Within hybrid DFT (HSE06), intermetallic Ir<sub>7</sub>Ga in #225 is found to have a density of states within about 0.4 eV of the Fermi level of 0.541 states/eV per atom, a shear modulus (Hill average) of 214.9 GPa, a Young's modulus (Hill average) of 537.7 GPa, an elastic constant C11 of 568.1 GPa, an elastic constant C12 of 255.1 GPa and an elastic constant C44 of 265.8 GPa.

Within DFT (r2SCAN), Co substituting for Mn in MnRh2Ga in Fm-3m (1 in 8) is found to have a density of states within about 0.4 eV of the Fermi level of 0.474 states/eV per atom, a spin polarisation near the Fermi level of 46.46 %, a net spin moment of the cell of 35.08 μB and a largest spin moment on one atom of 3.889 μB.

Within OFR2, gallium at the aluminum position (GaAl) (site 2 of 3) in intermetallic La<sub>2</sub>Ir<sub>3</sub>CuAl<sub>4</sub> in #21 (1 out of 12) is found to have a density of states within about 0.4 eV of the Fermi level of 0.628 states/eV per atom.

intermetallic Mg<sub>2</sub>Sc<sub>2</sub>Au<sub>3</sub>Zn in #115 was studied in WC, where its density of states within about 0.4 eV of the Fermi level equals 0.507 states/eV per atom.

Within DFT (LDA), intermetallic Zr<sub>10</sub>In<sub>3</sub>Bi<sub>3</sub> in #189 is found to have a density of states within about 0.4 eV of the Fermi level of 0.742 states/eV per atom.

Within DFT (PBEsol), lead at the aluminum position (PbAl) (next to 4 Al, 2 Mo and 6 Ti) in intermetallic Ti<sub>4</sub>MoAl<sub>3</sub> in #8 (1 out of 15) is found to have a density of states within about 0.4 eV of the Fermi level of 0.839 states/eV per atom.

A neutral selenium vacancy (VSe) (site 3 of 3) in PdNb<sub>2</sub>Se<sub>6</sub> (palladium niobium selenide) in #12 (periodic cell with 27 atoms) was studied in TASK, where its density of states within about 0.4 eV of the Fermi level equals 0.280 states/eV per atom.

Hf<sub>2</sub>TiSnTe<sub>2</sub>S<sub>6</sub> in #6 was studied in r2SCAN+D3(BJ), where its density of states within about 0.4 eV of the Fermi level equals 0.193 states/eV per atom and its energy of mixing from Hf2TiSnS8 and Hf2TiSnTe8 in the P2/m structure equals 5.042 meV/atom.